- HfZrTiTe6 (Cm): r2SCAN+D3(BJ) average distance between Te and its 3 nearest neighbours 2.850 Å
- Ta₂WTeS₅ (Cm, #8): r2SCAN+D3(BJ) average distance between Te and its 3 nearest neighbours 2.872 Å, average distance between S and its 3 nearest neighbours 2.450 Å
- K₂Ir₂TeSe₃ (Cm, #8): r2SCAN meta-GGA average distance between Te and its 3 nearest neighbours 2.636 Å, average distance between Se and its 3 nearest neighbours 2.564 Å
- RbSc₅Te₂Se₆ (Cm, #8): r2SCAN meta-GGA average distance between Te and its 3 nearest neighbours 2.927 Å, average distance between Se and its 3 nearest neighbours 2.693 Å